When ZrSi2N4 (Pm) (uniaxial strain ∥ [010]: -1.2%) is calculated with r²SCAN (remark: doubtful), the hole mass (harmonic mean over directions) is 1.476 m_e.